First-principles data

1. bare TiN(100) vs. a-Al<sub>2</sub>O<sub>3</sub>, σ(OH) = 7.2 nm⁻², initial uptake of tricarbonyl(cycloheptatriene)molybdenum after the inhibitor butylphosphonic acid (100 Pa; a full layer wherever it stays), precursor pressure of 10 Pa: transition-state theory on r²SCAN+rVV10 (no better than guessing on published processes) (remark: this method missed its lab check on sticking probabilities; first steps on ideal surfaces, not a film's selectivity; one patch of a glass that a learned potential made; the slab has a lower form; this approach missed its lab check on selectivity; uptake on TiN(100) is rough) log₁₀ of the uptake selectivity ratio, TiN(100) over Al<sub>2</sub>O<sub>3</sub>, at 150 °C -75.3
2. pristine ruthenium (0001) substrate, Cl atom (in Cl3Mo; bonded to Mo, and to Ru of the surface; Cl-Mo 2.48 Å, Cl-surface Ru 2.52 Å) of the adsorbed product of the step MoCl4* → MoCl3* + Cl* (earlier: MoCl5 dissociates at its bond to Cl), at a coverage of 0.99/nm²: PBEsol ΔSCF on r²SCAN+rVV10 geometries (remark: its lab check passed, but had no case like this; the product may have lower forms) binding energy of the Cl 2p3/2 photoemission line (zero at the Fermi level, calibrated using one measured line) 198.47 eV
3. an adlayer of SiH3 on Co/Si-terminated CoSi(100), 1.17 nm² cell: rev-vdW-DF2 work function of the adsorbate-covered surface at 6.8 per nm² 4.80 eV, average Bader charge per adsorbate at a coverage of 6.8 nm⁻² 0.06 e, work function of the adsorbate-covered surface at 8.5 per nm² 4.68 eV, average Bader charge per adsorbate at a coverage of 8.5 nm⁻² -0.01 e
4. gaseous Ir(NH2)3, name: triamidoiridium: CCSD(T)//ωB97X-D3(BJ) (remark: not checked against measurements) vertical ionization energy 7.72 eV, IE_ad 7.75 eV, EA_ad 0.05 eV, vertical detachment energy (VDE) of the anion 1.20 eV
5. amorphous SiO2 with 4.1 OH per nm², reaction O-H* + Ru(dmpd)2 → O-Ru(dmpd)* + Hdmpd (Ru(dmpd)2 = bis(2,4-dimethylpentadienyl)ruthenium) at a full inhibitor layer of acetic acid (bound by AcOH + OH* → C2H3O2* + H2O; 3.4 per nm²), 1.45 nm² cell: HSE06-D3(BJ)//r²SCAN+rVV10 (remark: not checked against measurements; one patch of a glass that a learned potential made; the slab has a lower form) reaction energy to the adsorbed products, relative to the separated reactants 0.42 eV, E(separated products) − E(separated reactants) 0.59 eV
6. gaseous Ru(CO)4(SMe2), name: tetracarbonyl(dimethyl sulfide)ruthenium: binary-encounter-Bethe (BEB) theory on Hartree-Fock orbitals with an ωB97M-V threshold (remark: not checked against measurements; Hartree-Fock's electronic state may differ from DFT's) total electron ionization cross section at 8 eV 0.0645 Å², total electron ionization cross section at 10 eV 0.626 Å², total electron ionization cross section at 12 eV 1.43 Å², total electron ionization cross section at 15 eV 3.01 Å², total electron ionization cross section at 20 eV 6.83 Å², total electron ionization cross section at 30 eV 14.3 Å²
7. TiN(111) with a full monolayer of O at the next-layer N lattice sites and 1/3 ML H bonded to O, reaction O-H* + Ru(EtCp)2 → O-Ru(EtCp)* + EtCpH (Ru(EtCp)2 = bis(ethylcyclopentadienyl)ruthenium) at a full inhibitor layer of trimethoxy(propyl)silane (bound by Si(nPr)(OMe)3 + H* → SiC5H13O2* + CH4O; 1.8 per nm²), A = 1.62 nm², P = 10 Pa: transition-state theory on optB88-vdW//r²SCAN+rVV10 (remark: not checked against measurements; an unconfirmed saddle; with estimated vibrations) log10 of the net turnover frequency in s⁻¹ at 150 °C, neglecting competing reactions -20.2, log10 of the net turnover frequency in s⁻¹ at 250 °C, neglecting competing reactions -16.5, log10 of the net turnover frequency in s⁻¹ at 350 °C, neglecting competing reactions -14.0
8. the reaction CH3CHCHC(CH3)O* → CH3CCHC(CH3)O* + H* on Al/Ni-terminated NiAl(110): rev-vdW-DF2 (remark: not checked against measurements) reaction energy E<sub>rxn</sub>, non-interacting separate adsorbates 0.31 eV